Computed values

tetragonal ScAlAs$_{2}$S$_{8}$ (P$\bar{4}$, no. 81); DFT (r2SCAN); volume 25.7 Å³ per atom
Ba2In5Ga3 (P-4m2), neutral Ga interstitial, 30-atom cell; DFT (r2SCAN); density of states within about 0.4 eV of the Fermi level 0.294 states/eV per atom
SrCa$_{4}$Mg, slab model of the (110) surface, ≈8-Å-thick layer with the outermost Ca substituted by Cd, indices in the ordered crystal's lattice basis; hybrid DFT (HSE06); density of states within about 0.2 eV of the Fermi level 0.701 states/eV per atom
monoclinic Pb$_{4}$SnS$_{4}$Se (C2, no. 5), Sb-for-Sn substitution, sublattice concentration 1/5; optB88-vdW (remark: doubtful: the cells may differ in a second way, such as a distortion that only some of them made, so their differences needn't come from the stated change); substitution energy 1.10 eV
tetragonal Rh$_{5}$NiAl$_{4}$(110) surface (P4/mmm, no. 123), t$_{film}$ = 6.3 Å; DFT (r2SCAN); surface energy 2.12 J/m²
hexagonal Ta$_{2}$Ni$_{3}$Zn(10$\bar{1}$0) surface (P6$_{3}$/mmc, no. 194), t$_{film}$ = 4.2 Å; hybrid DFT (HSE06); calculated band gap 0.00 eV
tetragonal InAsO$_{4}$ (indium orthoarsenate) (I4$_{1}$/amd, no. 141); HSEsol; calculated band gap 3.69 eV
monoclinic Sr$_{3}$Ga$_{3}$Al$_{2}$ (P2$_{1}$/m, no. 11), neutral Sr-site vacancy (15-fold site), periodic cell with 32 atoms; BEEF-vdW; density of states within about 0.4 eV of the Fermi level 0.437 states/eV per atom